Simulation summary

According to rSCAN, Al₂S₃ (C2/m) (remark: doubtful: it includes the strain energy of another functional's geometry) has a total energy with respect to the I41md structure of 5.76 meV atom⁻¹.